Task: estimate the ωB97X-D3(BJ) result for the reactant complex of the gas-phase ligand exchange MoH(O)2Cl + AlH3 → MoH2(O)2 + AlH2Cl (singlet).
Answer: d(Mo–Cl) for the bond broken by the reaction 2.24 angstrom, Mayer bond order of the Mo–Cl bond broken in the reaction 1.07, d(Al–H) for the bond broken by the reaction 1.72 angstrom, Mayer bond order of the Al–H bond broken in the reaction 0.50, r_Mo–H (bond formed during the reaction) 2.02 angstrom and Mayer bond order of the Mo–H bond formed in the reaction 0.41

Q: What does ωB97X-V give for the gas-phase MoO(CH3)2Cl2 + Al(CH3)3 ligand-exchange product complex before dissociation into MoO(CH3)3Cl and Al(CH3)2Cl (2S+1 = 1)?
A: The d(Mo–Cl) for the bond broken by the reaction is 2.95 angstrom, the Mayer bond order of the Mo–Cl bond broken in the reaction is 0.36, the d(Al–C) for the bond broken by the reaction is 4.07 angstrom, the Mayer bond order of the Al–C bond broken in the reaction is 0.00, the r_Mo–C (bond formed during the reaction) is 2.11 angstrom and the Mayer bond order of the Mo–C bond formed in the reaction is 1.12.